| Crystal | Space group | Functional | Theoretical band gap [eV] |
|---|---|---|---|
| Ge1 Ni1 V1 | Pnma | DFT-r2SCAN | 0.00 |
| Ag1 Au1 Cs2 F8 | Fmmm | DFT-HSE06 | 3.50 |
| rhombohedral cesium germanium chloride | R3m | DD-r2SCANH with spin-orbit coupling | 3.54 |
| B1 H4 K1 S4 | Cc | DFT-r2SCAN | 4.32 |